Calculated properties

Calculations on neutral Va_Ti (site 1 of 2) in Ti4AlC2S (space group P-6m2) (calculated in a cell of 32 atoms) with DFT-r2SCAN yield a mean outward shift of the defect site's first shell of neighbours of 0.088 Å and a largest shift of a host atom of 0.089 Å.